Computed values

We ran r2SCAN+rVV10 on PuO$_2$(O$_2$)·4H$_2$O [C2/c, monoclinic] and found that its cell volume per atom is 9.3 A^3/atom.

When C$_{13}$H$_{17}$BrN$_2$O [P2$_1$, monoclinic] is calculated with r2SCAN+rVV10, the cell volume per atom is 9.3 A^3/atom.

When Mo$_4$Ta$_5$Ti [P4/mmm, tetragonal] is calculated with r²SCAN, the cell volume per atom is 16.8 A^3/atom.

When TiRh2Zn [Fm-3m] is calculated with r²SCAN, the cell volume per atom is 13.8 A^3/atom.

When AlFeS$_7$Y$_3$ [P6$_3$, hexagonal] is calculated with r²SCAN, the cell volume per atom is 20.5 A^3/atom.

When SeTe$_3$Ti$_2$ [Pm, monoclinic] is calculated with r2SCAN+rVV10, the cell volume per atom is 26.2 A^3/atom.

We ran r²SCAN on CuNi$_{14}$Ru [Amm2, orthorhombic] and found that its cell volume per atom is 10.8 A^3/atom.

We ran r2SCAN+rVV10 on KGdPo2 [R-3m] and found that its cell volume per atom is 37.9 A^3/atom.

When Nb2FeRu5B2 [P4/mbm] is calculated with r²SCAN, the cell volume per atom is 12.7 A^3/atom.

When At$_2$SnY$_2$ [R-3m, rhombohedral] is calculated with r2SCAN+rVV10, the cell volume per atom is 36.5 A^3/atom.

We ran r²SCAN on Co$_4$NiPt$_5$ [P4/mmm, tetragonal] and found that its cell volume per atom is 13.3 A^3/atom.

We ran r2SCAN+rVV10 on C13H15ClN2O6 [P21] and found that its cell volume per atom is 9.4 A^3/atom.

We ran r2SCAN+rVV10 on HoK$_3$Pr$_2$Se$_6$ [C2/m, monoclinic] and found that its cell volume per atom is 30.0 A^3/atom.

We ran r2SCAN+rVV10 on Pt$_2$SbTe [R3m, rhombohedral] and found that its cell volume per atom is 22.4 A^3/atom.

When NiPtCuIn [F-43m] is calculated with r²SCAN, the cell volume per atom is 14.2 A^3/atom.

We ran r²SCAN on CuAg3Au2 [P-1] and found that its cell volume per atom is 16.5 A^3/atom.

When AlAu$_2$MgSr [I-4m2, tetragonal] is calculated with r²SCAN, the cell volume per atom is 22.5 A^3/atom.

We ran r²SCAN on Hf3Pd4P4 [Pm] and found that its cell volume per atom is 16.6 A^3/atom.

We ran r²SCAN on Al$_4$Sc$_3$ [Immm, orthorhombic] and found that its cell volume per atom is 19.3 A^3/atom.

When CdGdRh$_4$ [F-43m, cubic] is calculated with r²SCAN, the cell volume per atom is 17.0 A^3/atom.

We ran r²SCAN on LaPdCu4 [F-43m] and found that its cell volume per atom is 15.4 A^3/atom.

When Al$_3$CrSi$_2$Y$_3$ [P-62m, hexagonal] is calculated with r²SCAN, the cell volume per atom is 19.6 A^3/atom.

When CrIn$_3$S$_8$Zr$_3$ [P2$_1$/m, monoclinic] is calculated with r²SCAN, the cell volume per atom is 23.9 A^3/atom.

We ran r2SCAN+rVV10 on Pa$_3$Sb$_4$ [I-43d, cubic] and found that its cell volume per atom is 27.4 A^3/atom.

When HfIn$_5$Y$_4$ [P4/mmm, tetragonal] is calculated with r²SCAN, the cell volume per atom is 25.5 A^3/atom.

When CmVO$_4$ [I4$_1$/amd, tetragonal] is calculated with r²SCAN, the cell volume per atom is 14.2 A^3/atom.

We ran r²SCAN on ErLi$_3$Pm$_2$S$_6$ [C2/m, monoclinic] and found that its cell volume per atom is 21.2 A^3/atom.

When La3BiS6 [Cmc21] is calculated with r2SCAN+rVV10, the cell volume per atom is 27.3 A^3/atom.

When CeGePd [P6$_3$/mmc, hexagonal] is calculated with r²SCAN, the cell volume per atom is 21.8 A^3/atom.

When NaSr2SbO [P4/mmm] is calculated with r2SCAN+rVV10, the cell volume per atom is 24.3 A^3/atom.

We ran r2SCAN+rVV10 on Hf$_2$S$_6$Te [C2/m, monoclinic] and found that its cell volume per atom is 23.6 A^3/atom.

We ran r2SCAN+rVV10 on Ca$_2$LiPuTe$_4$ [P2/m, monoclinic] and found that its cell volume per atom is 31.0 A^3/atom.